Calculated properties

aqueous conversion of [Ce(H2PO4)(H2O)8]³⁺ (tricapped trigonal prismatic, singlet, ligand bound by 1 phosphoryl O, protonated at phosphoryl O ×2) to [Ce(H2PO4)(H2O)7]³⁺ (square antiprismatic, singlet, ligand bound by 1 phosphoryl O, protonated at phosphoryl O ×2), balanced by liquid water; ligand, in any protonation state: phosphate by r2SCAN-D4/SMD//B3LYP-D4 with no outer waters (remark: not checked against measurements) → standard-state Gibbs free energy change (25 °C) -1.4 kJ/mol
beta-Si3N4 in P63/m, Fe on Si's site by DD-RSH-CAM (remark: this method missed its lab check) → q_min (lowest stable charge state) -2 e
the gas-phase dissociative electron attachment e⁻ + InMe(NCO) → In(NCO) + CH3⁻ by ωB97M-V//ωB97X-D3(BJ) (remark: not checked against measurements) → thermodynamic energy threshold E_thr at 0 K 0.61 eV
non-crystalline In–Ga–Zn oxide with [In]:[Ga]:[Zn] = 5:1:3, O atom (bonded to 3 In and 1 Zn at 2.06 to 2.34 Å), defect-free, melt-quenched sample 3 by HSE06 on r2SCAN geometries (remark: such values missed their lab check; a learned potential made the glass) → NQCC C_Q for ¹⁷O 3.67 MHz
non-crystalline In–Ga–Zn oxide with [In]:[Ga]:[Zn] = 3:2:1, O atom (bonded to 1 In, 1 Ga and 1 Zn at 1.82 to 2.13 Å), defect-free, melt-quenched sample 2 by DFT (r2SCAN) (remark: such values missed their lab check; a learned potential made the glass) → NQCC C_Q for ¹⁷O 5.21 MHz, EFG asymmetry parameter η 0.31
Langmuir–Hinshelwood step NH3* + Cl* → NH2* + HCl* on the (111) surface of Rh precovered with 4.0 Cl per nm², 1.01 nm² surface supercell by rev-vdW-DF2 (remark: this method missed its lab check on clean surfaces' barriers; only an estimate, as no saddle converged) → ΔE‡ from the separately adsorbed reactants 1.67 eV
bare Co(0001), reaction Mo(NMe2)4 → C8H23MoN4* + H* (by C-H scission; Mo(NMe2)4 = tetrakis(dimethylamido)molybdenum), 0.84 nm² cell by RPBE//r2SCAN+rVV10 (remark: r2SCAN+rVV10 missed its lab check on barriers; crowded by its periodic images) → activation barrier from the adsorbed state 0.65 eV, ETS relative to the separated reactants 1.43 eV
gaseous GaCpCl2, name: dichloro(cyclopentadienyl)gallium by ωB97X-D3(BJ) → zero-point energy correction 2.360 eV
anatase TiO2 in I41/amd, vacancy of O next to a vacancy of Ti, charge -2, atom: Ti with 5 O at 1.78 to 1.95 Å, 2.2 Å from the defect by PBEsol ΔSCF on r2SCAN geometries (remark: such values missed their lab check, which had only other elements; HSE06 may give another structure) → Ti 2p core-level shift (CLS) referenced to the ideal bulk crystal -0.47 eV
Si3H8 adsorbed on the Co/Si termination of CoSi(100) by rev-vdW-DF2 (remark: an adsorbate has partly split; some starts fell apart, so it may be short-lived) → shortest Si–Co bond length between adsorbate and surface 2.26 Å, shortest H–Co bond length between adsorbate and surface 1.52 Å, shortest bond from adsorbate Si to surface Si 2.41 Å, longest Si-H bond length in the adsorbate 1.88 Å, longest Si-Si bond length in the adsorbate 2.77 Å
hexagonal Si2 V1 in P6222, no. 180, complex of one Si atom on an V site and one V vacancy by DFT (PBEsol) (remark: the same calculation in r2SCAN missed its lab check on diffusion in compounds) → effective defect formation energy in the stoichiometric compound at 300 °C 5.04 eV
Ge-doped 3C-SiC (F-43m) with 3.12% of the C sites substituted (1.5×10²¹ cm⁻³), neutral dopants in a periodic supercell, undoped r2SCAN lattice parameters, without SOC by HSE06 on r2SCAN geometries (remark: not checked against measurements) → change in energy on doping of the lowest level arising from the conduction band edge splitting -0.207 eV, spectral weight of the lowest sublevel of the split CBM 32 %, energy of the second-lowest split conduction-band-edge level in the doped crystal relative to the undoped edge 0.060 eV, spectral weight of the second-lowest CBM-derived level 66 %
MFM capacitor at 0 V (ferroelectric: tetragonal P4mm KNbO3 (001), both electrodes: Rh (001)), 17 cation planes thick, ending in NbO2, fcc Rh strained to fit the film, abrupt single-domain model by spin-polarized r2SCAN+rVV10 on geometries relaxed without spin (remark: the same calculation in HSE06 missed its lab check; sensitive to the k-mesh; carriers spilled into the film in r2SCAN+rVV10, so barriers and fields reflect a pinned band edge, not the interface) → electron Schottky barrier height with polarization pointing away from the interface 0.15 eV, φBn at the interface where P points from the film into the electrode -0.50 eV, p-type Schottky barrier with polarisation pointing away from the interface 1.83 eV, hole Schottky barrier height with polarization pointing toward the interface 2.48 eV
isolated neutral Nb–Cd atom pair, lowest-lying state found, central collision (b = 0), energy in the centre-of-mass frame by scalar-relativistic Hartree-Fock (remark: not checked against measurements) → closest-approach distance at 1 eV 2.497 Å, closest-approach distance at 3 eV 2.205 Å, closest-approach distance at 10 eV 1.840 Å, closest-approach distance at 30 eV 1.516 Å, closest-approach distance at 100 eV 1.188 Å, closest-approach distance at 300 eV 0.931 Å
individual Ru atom on the (100) surface of W by DFT (PBEsol) (remark: the same calculation in r2SCAN+rVV10 missed its lab check on barriers) → hopping barrier along the easiest diffusion direction 1.578 eV, Ea for hopping along the second-fastest diffusion direction 1.718 eV, Ea (exchange mechanism, adatom with surface atom) 1.668 eV
baddeleyite-type HfO2, hydrogen interstitial defect neighboring a scandium substitutional on hafnium, total spin moment of 1 μB in the -1 charge state and 0 μB in the -2 charge state by hybrid DFT (HSE06) (remark: one charge is never the lowest (negative U); the pair isn't bound at some charges; one vibration describes it poorly; from an extrapolated curve; such values missed their lab check) → mean number of phonons emitted (Huang–Rhys factor) on relaxing in charge state -2 from the charge -1 geometry 60